Computed values

- SnAsI [Pnma]: rev-vdW-DF2 density 5.23 g/cm³